| compound | case | functional | remark | stable charge state at the a-InGaZnO4 VBM [e] | equilibrium defect charge in the n-type limit, E_F = E_C of amorphous InGaZnO4 [e] |
|---|---|---|---|---|---|
| interstitial O near the interface of amorphous SiO2 on amorphous InGaZnO4 | 1.8 Å into the amorphous SiO2 from interface 1, bonded to 2 Si at charge +2, bonded to 2 Si at charge -2 | TASK | one site in one model; shallow levels aren't counted; includes a wider rearrangement of the stack; the defect moves or rebonds away from this site; its depth differs with its charge | 2 | -2 |